Calculated properties

compound & symmetry & system & functional & remark & result \\
\hline
In-Ga-O in the amorphous phase (In:Ga at. ratio 1:1) & - & Ga atom (bonded to 5 O; 2.78 Å from the defect) at interstitial H (charge +1; as a hydroxyl; nearest metals Ga at 2.5 Å, In at 2.7 Å, In at 2.7 Å, Ga at 2.8 Å and In at 3.1 Å) & r²SCAN & such values missed their lab check; a learned potential made the glass & quadrupole coupling C_Q of ⁷¹Ga -20.7 MHz; field-gradient asymmetry η 0.60 \\
alpha-GaN & - & Ca replacing Ga complexed with Mn replacing Ga, charge +1, spin 1, about Cs symmetry, nucleus: Ga with 4 N at 1.91 to 2.02 Å, 3.25 Å from the atom with the most spin, mean of 2 alike & PBEsol on HSE06 geometries & the isotropic part lacks core polarization & isotropic ⁶⁹Ga hyperfine coupling a 23.6 MHz; axial ⁶⁹Ga hyperfine coupling b (A∥ = a + 2b) 2.95 MHz \\
OsAl & Pm-3m & Ni replacing Os & PBEsol on r2SCAN geometries & not checked against measurements & solution energy (against bulk Ni and bulk Os) -0.59 eV \\
OH-terminated α-cristobalite SiO2(101) with 4.9 single Si-OH groups per nm² & - & band of the Si-O stretch of OH bonded to Si (mixed with the motion of the slab's own bonds; the higher in wavenumber of 2 such; 2 modes per cell) at the reacting site after the step O-H* + HfCl4 → O-HfCl3* + HCl, in-plane cell area of 1.6 nm² & GGA-PBEsol & not checked against measurements; the product may have lower forms & infrared intensity (per cell, field normal to the surface) 4.5 km/mol \\
RuSi & Pm-3m & Al migration by the vacancy mechanism, on Ru's site, paired with a vacancy of Ru & optB86b-vdW on r2SCAN geometries & the same calculation in r2SCAN missed its lab check; may not be converged with the cell's size; an upper bound & activation energy of diffusion at a fixed vacancy concentration 3.38 eV \\
single H substituting for one O in amorphous In–Hf oxide of composition In:Hf = 5:1 & - & averaged over sites & HISS & a learned potential made the glass; not checked against measurements; leaves out sites that trap nothing, so probably too deep for the whole film; some of its traps are shallow in r2SCAN, and may ionise in a larger cell & transition level below conduction band (+1/-1) -0.35 eV; transition level below conduction band (+1/-1, after any downhill hop at each charge) -0.44 eV \\
Si0.5Ge0.5(001)-2×1 (clean) & - & band of the Si-H stretch of SiH3 bonded to Si (the lower in wavenumber of 2 such; one mode per cell) at the reacting site after the step Si2H6(g) → Si2H5* + H* (at the two atoms of one dimer (bare Si and bare Si)), in-plane cell area of 2.5 nm² & GGA-PBEsol & the product may have lower forms & harmonic wavenumber 2051 cm-1 \\
polar-oriented GaN with Si3N4 overlayers & - & N atom (bonded to 4 Si at 1.85 to 2.07 Å; 3.2 Å from the defect's centre; 5.5 Å into the amorphous Si3N4 from the interface at the N face (000-1) of GaN) at an N vacancy (charge +3; 3.7 Å into the amorphous Si3N4 from the interface at the Ga face (0001) of GaN) in a stack & PBEsol ΔSCF on HSE06 geometries & atoms' shifts narrowly missed their lab check; one small model of the interface; includes a wider rearrangement of the stack; a bond of the stack has broken; a lower structure may be missing; includes this model's interface dipole & core-level N 1s binding-energy shift (relative to the mean line inside the GaN without the defect) 2.14 eV; initial-state part of the N 1s shift (relative to the mean line inside the GaN without the defect) 1.78 eV; final-state (screening) part of the N 1s shift (relative to the mean line inside the GaN without the defect) 0.36 eV \\